DFT results

compound & symmetry & case & functional & remark & result \\
\hline
ErNi3Si2 & P6/mmm & - & HSE06 & doubtful: the run may have ended in a false, metastable or unconverged electronic or spin state & DOS spin polarization near E_F -43.78 %; highest spin moment of any atom 2.510 Bohr magnetons \\
HfZr2Co3 & P-3m1 & - & GGA-PBEsol & doubtful & DOS spin polarization near E_F 1.48 % \\
NbCo2 & Fd-3m & Nb-site Fe, 1/8 substitution & HSE06 & - & DOS spin polarization near E_F 7.64 %; highest spin moment of any atom 2.969 Bohr magnetons \\
Ni4Pt4Cu & I4/mmm & - & r²SCAN & - & DOS spin polarization near E_F -56.28 %; highest spin moment of any atom 0.881 Bohr magnetons; mixing enthalpy with respect to I4/mmm Ni8Cu and I4/mmm Pt8Cu -41.92 meV/atom \\
BiNiF6 & R-3 & Ni-site Cd, 1/4 substitution & r²SCAN & doubtful & DOS spin polarization near E_F 21.82 % \\
MnCo2Ge & Fm-3m & - & LDA & doubtful: the average over energy may be far from the value at the Fermi level itself, and can even change the other way & DOS spin polarization near E_F 25.62 % \\
FeCo5 & P-62m & (10-10) surface plane, 3.7 Å slab & LDA & doubtful & DOS spin polarization near E_F -71.78 % \\
rock-salt ErS & - & Er-site La, 1/16 substitution & GGA-PBEsol & not the ground state & DOS spin polarization near E_F -91.41 %; highest spin moment of any atom 2.372 Bohr magnetons \\
Co2Ag2Cu & R3m & (11-20) surface, 8.0 Å film & vdW-DF-C09 & doubtful & DOS spin polarization near E_F -64.79 % \\
Sr3LaFe4O12 & Im-3m & neutral Sr vacancy defect, calculated in a cell of 40 atoms & r²SCAN+rVV10 & doubtful & DOS spin polarization near E_F 6.80 %; net spin magnetic moment per cell 31.24 Bohr magnetons \\
MgMnAu2 & - & thin film exposing the (110) face, approx. thickness 9 Å, Cd instead of the outermost Mg & HSE06 & doubtful & DOS spin polarization near E_F -16.85 % \\
Hf2Mn3Fe & R-3m & - & HSE06 & - & DOS spin polarization near E_F -17.76 %; highest spin moment of any atom 3.498 Bohr magnetons \\
alpha-Cu3V2O8 & P-1 & Co substituting for V, 1 in 4 & GGA-PBEsol & doubtful: the cells may be in different spin or electronic states, so their differences needn't come from the stated change & DOS spin polarization near E_F -4.05 %; net spin magnetic moment per cell 1.337 Bohr magnetons \\
WV2O6 & P42/mnm & (001) surface, 17.2 Å film & LDA+U & doubtful: the cells may differ in a second way, such as a distortion that only some of them made, so their differences needn't come from the stated change & DOS spin polarization near E_F 90.40 % \\
MnAu12Cu3 & P4/mmm & - & GGA-PBEsol & - & DOS spin polarization near E_F -12.25 %; highest spin moment of any atom 4.186 Bohr magnetons \\
Ta3WO6 & R3 & Ta-site vanadium (site 3 of 3), 1/12 substitution & r²SCAN+D3(BJ) & - & DOS spin polarization near E_F 3.96 %; net spin magnetic moment per cell 0.807 Bohr magnetons; highest spin moment of any atom 2.081 Bohr magnetons \\
Cu3GeO4 & Pmn2_1 & (110) surface plane, 8.3 Å slab & r²SCAN & - & DOS spin polarization near E_F -99.83 %; highest spin moment of any atom 0.456 Bohr magnetons \\
CoCu & R-3m & (11-20) surface plane, 3.7 Å slab & HSE06 & doubtful & DOS spin polarization near E_F -8.39 % \\
Cu3FeSe4 & P-43m & - & GGA-PBEsol & doubtful & DOS spin polarization near E_F 60.78 % \\
Pt2Ni3Cu5 & P-6m2 & Au substituting for Ni (site 2 of 2), 16.7% Au & vdW-DF2 & doubtful: the cells may be in different spin or electronic states, so their differences needn't come from the stated change & DOS spin polarization near E_F -7.80 %; net spin magnetic moment per cell 0.531 Bohr magnetons \\
D03 Fe3Ga & Fm-3m & Pt substituting for Fe (next to 4 Fe and 4 Ga), 1 in 24 & r²SCAN-L & - & DOS spin polarization near E_F -47.21 %; net spin magnetic moment per cell 54.07 Bohr magnetons; highest spin moment of any atom 2.525 Bohr magnetons \\
CrIr3 & Pm-3m & (111) surface plane, 6.5 Å slab & mBEEF & doubtful & DOS spin polarization near E_F 11.20 % \\
ZrCoNiZn & F-43m & neutral Ni-on-Co antisite, calculated in a cell of 32 atoms & HSE06 & - & DOS spin polarization near E_F 72.61 % \\
ζ′-Au5Sn & - & Sn-site vanadium, 1/4 substitution & r²SCAN & - & DOS spin polarization near E_F 22.56 % \\